DFT results

monoclinic Ge5Sn in P2/m, monoclinic (biaxially strained by +1.2% in the (001) plane) was studied in LDA, where its density of states within about 0.4 eV of the Fermi energy equals 0.074 states/eV per atom. Within GGA-PBE, monoclinic NbTaZrN3 in C2/c, monoclinic (uniaxial [001] strain of +1%, laterally clamped) is found to have a density of states within about 0.4 eV of the Fermi energy of 0.351 states/eV per atom, an E_strain of 1.611 meV atom⁻¹ and a uniaxial stress (tension positive) of 4.665 GPa. Within r²SCAN, orthorhombic Al6NiCu2Ru3 in Cmmm, orthorhombic is found to have a density of states within about 0.4 eV of the Fermi energy of 0.265 states/eV per atom. Within GGA-PBE, monoclinic GaAl2In3N3As3 in Cm, monoclinic is found to have a density of states within about 0.4 eV of the Fermi energy of 0.087 states/eV per atom. Within GFN1-xTB (tight binding), trigonal Ge2Si9C in P3m1, trigonal (biaxially strained by +0.8% in the (0001) plane) is found to have a density of states within about 0.4 eV of the Fermi energy of 0.161 states/eV per atom, an E_strain of 1.659 meV atom⁻¹ and an average in-plane stress (σ_xx + σ_yy)/2 (tensile > 0) of 1.522 GPa. Within AM05, PbSi5Ge6 in P3m1 (+1% uniaxial strain along [0001]) is found to have a density of states within about 0.4 eV of the Fermi energy of 0.126 states/eV per atom, an E_strain of 0.607 meV atom⁻¹ and a uniaxial stress (tension positive) of 0.907 GPa. Within r2SCAN+rVV10, V2TaMoP4 in P-6m2 is found to have a density of states within about 0.4 eV of the Fermi energy of 0.392 states/eV per atom. Nb2TiN3 in P2/m (on the lattice of Hf2TiN3) was studied in PW91, where its density of states within about 0.4 eV of the Fermi energy equals 0.533 states/eV per atom. Within GGA-PBE, orthorhombic SnRu2Sr3O9 in Cmmm, orthorhombic (biaxially strained by -1.5% in the (001) plane) is found to have a density of states within about 0.4 eV of the Fermi energy of 0.302 states/eV per atom, a spin polarisation of the electronic states near the Fermi level of -20.03 %, a largest atomic spin magnetic moment of 1.447 μ_B and an average in-plane stress (σ_xx + σ_yy)/2 (tensile > 0) of -5.872 GPa. hexagonal ReMo2TaS8 in P-6m2, hexagonal was studied in LDA, where its density of states within about 0.4 eV of the Fermi energy equals 0.387 states/eV per atom. Within GGA-PBEsol, orthorhombic NiCdMgO3 in Cmcm, orthorhombic is found to have a density of states within about 0.4 eV of the Fermi energy of 0.297 states/eV per atom, a spin polarisation of the electronic states near the Fermi level of -44.34 % and a largest atomic spin magnetic moment of 1.191 μ_B. Within WC, orthorhombic Ti2TaBa3O9 in Cmmm, orthorhombic (+1% uniaxial deformation along [001]) is found to have a density of states within about 0.4 eV of the Fermi energy of 0.188 states/eV per atom. Within LDA, trigonal MoW2TiS8 in P3m1, trigonal (-3% uniaxial deformation along [11-20]) (remark: doubtful: the average over energy may be far from the value at the Fermi level itself, and can even change the other way) is found to have a density of states within about 0.4 eV of the Fermi energy of 0.145 states/eV per atom. Within SCAN, cubic SnTe2 in Fd-3m, cubic is found to have a density of states within about 0.4 eV of the Fermi energy of 0.513 states/eV per atom. monoclinic NbHfN2 in Cm, monoclinic was studied in r2SCAN+rVV10, where its density of states within about 0.4 eV of the Fermi energy equals 0.321 states/eV per atom. Within GFN1-xTB (tight binding), NbWMo2Se8 in Pmm2 (+3% biaxial strain in the (010) plane, other dimensions held) is found to have a density of states within about 0.4 eV of the Fermi energy of 0.333 states/eV per atom, an E_strain of 16.52 meV atom⁻¹ and an average in-plane stress (σ_xx + σ_yy)/2 (tensile > 0) of 4.232 GPa. tetragonal Ru9NbTaTi in P4mm, tetragonal was studied in GGA-PBE, where its density of states within about 0.4 eV of the Fermi energy equals 1.205 states/eV per atom. rhombohedral ordered Zr0.75Ti0.25Zn2 in R3m, rhombohedral (+2.25% uniaxial deformation along [0001]) was studied in LDA, where its density of states within about 0.4 eV of the Fermi energy equals 1.016 states/eV per atom. tetragonal ordered Hf0.5Zr0.5GeS4 in P422, tetragonal was studied in GGA-PBEsol, where its density of states within about 0.4 eV of the Fermi energy equals 0.098 states/eV per atom. Within GGA-PBEsol, ZrTa3C4 in C2/m (+1% biaxial strain in the (001) plane, other dimensions held) is found to have a density of states within about 0.4 eV of the Fermi energy of 0.296 states/eV per atom, an E_strain of 5.384 meV atom⁻¹ and an average in-plane stress (σ_xx + σ_yy)/2 (tensile > 0) of 7.552 GPa. hexagonal ordered VW0.5Mo0.5S4 in P-6m2, hexagonal (-3% biaxial strain parallel to (0001), zero out-of-plane strain) was studied in PBE+D3(BJ), where its density of states within about 0.4 eV of the Fermi energy equals 0.352 states/eV per atom, its spin polarisation of the electronic states near the Fermi level equals -8.60 %, its largest atomic spin magnetic moment equals 0.449 μ_B, its E_strain equals 27.12 meV atom⁻¹ and its average in-plane stress (σ_xx + σ_yy)/2 (tensile > 0) equals -8.799 GPa. Within GGA-PBE, orthorhombic Pt2Si in Pnma, orthorhombic (using the Ni2Si cell parameters) is found to have a density of states within about 0.4 eV of the Fermi energy of 0.264 states/eV per atom. Within r²SCAN, monoclinic Ni3GeSi2 in Pm, monoclinic (-2% uniaxial deformation along [001]) is found to have a density of states within about 0.4 eV of the Fermi energy of 0.292 states/eV per atom. Within r²SCAN, orthorhombic VNbTa2Ti2C6 in Amm2, orthorhombic is found to have a density of states within about 0.4 eV of the Fermi energy of 0.376 states/eV per atom.